Calculated properties

## bare C54-TiSi2(001), surface Ti atom (bonded to 8 Si, and to Cl and Mo of the adsorbate; level with the adsorbate-free surface's top heavy atom; one of 2 alike) beside reacted MoCl5 (split into Cl3Mo (on Si and Ti) and 2 × Cl (on Ti)), coverage 0.64 per nm²
r2SCAN+rVV10 results
remark: the thin slab distorts; the surface is metastable, as it has a lower form; may be in another magnetic state; other products may be lower
shortest Ti–Si bond length: 2.57 Å
longest Ti–Si bond: 2.87 Å
surface–adsorbate Ti–Cl bond length: 2.36 Å
surface–adsorbate Ti–Mo bond length: 3.04 Å